DFT results

With DFT-r2SCAN, we obtain for CrB-type ZrSi a bulk modulus B$_{0}$ of 150 GPa.
Calculations on the cubic LaRu$_{2}$ (100)/orthorhombic As$_{2}$O$_{5}$ (100) interface with r2SCAN+rVV10 (remark: this method failed a lab check: work of separation) yield a W$_{sep}$ of 4.95 J/m².
Calculations on Fm-3m CdF2(111) on P-3m1 La2O3(0001) with r2SCAN+rVV10 yield a W$_{sep}$ of 1.67 J/m², a d$_{min}$ (film–substrate) of 2.34 Å and a dipole potential step across the interface of 1.30 eV.
Calculations on the tetragonal ZrO$_{2}$ (101)/orthorhombic ZnGeN$_{2}$ (100) interface, coincidence cell 2 with r2SCAN+rVV10 yield a W$_{sep}$ of 1.69 J/m², a d$_{min}$ (film–substrate) of 1.79 Å and a dipole potential step across the interface of -0.407 eV.
With RPBE, we obtain for YCuO$_{3}$ [Pbcm] (compare: mixture) a V$_{0}$ (RPBE) of 12.80 A^3/atom and a formation energy computed using the RPBE functional of -1.899 eV per atom.
With r2SCAN+rVV10, we obtain for Ir(001) on MgF2(110) (rutile structure) a film–substrate separation of 2.22 Å.
Calculations on Ga$_{2}$Ti$_{2}$O$_{7}$ [I4/m] with DFT-r2SCAN yield a bulk modulus B$_{0}$ of 172 GPa.
Calculations on the 2D heterostructure WSTe/HfS$_{2}$ with r2SCAN+rVV10 with HSE06 band edges (remark: unreliable, as it has next to no gap; this method failed a lab check: barrier for holes) yield a hole barrier from the bottom layer into the top layer of -1.69 eV.
With r2SCAN+rVV10, we obtain for the hexagonal Sr (0001)/tetragonal V$_{8}$N (100) interface a W$_{sep}$ of 2.04 J/m², a d$_{min}$ (film–substrate) of 2.98 Å and a work function of the film minus that of the substrate of -2.06 eV.
With r2SCAN+rVV10 with HSE06 band edges, we obtain for a rhombohedral CdCl$_{2}$ (0001)/trigonal Pr$_{2}$O$_{3}$ (0001) junction (remark: 4f levels left out) a hole barrier from the film into the substrate of -2.44 eV and an electron barrier from the substrate into the film of -2.77 eV.
Calculations on the cubic Ag (110)/tetragonal LaCuOS (102) interface with r2SCAN+rVV10 (remark: this method failed a lab check: work of separation) yield a W$_{sep}$ of 0.974 J/m².
Calculations on a β-Al$_{0.5}$In$_{0.25}$Ga$_{1.25}$O$_{3}$/β-Al$_{1.5}$In$_{0.25}$Ga$_{0.25}$O$_{3}$ heterostructure, strained to β-Al$_{0.75}$Ga$_{1.25}$O$_{3}$ (010) with a dielectric-dependent hybrid + spin-orbit coupling yield an electron barrier from the first layer into the second layer of 0.785 eV, a theoretical band gap of the first layer of 5.24 eV and a theoretical band gap of the second layer of 6.35 eV.